First-principles data

LiSnPS [Pca21]
functional: r2SCAN
magnetization M: 0.00 Bohr magnetons per atom

CuFeO2 [Amm2]
functional: r2SCAN+U, by a search for non-collinear orders
net magnetic moment (non-collinear calculation): 0.00 μB per formula unit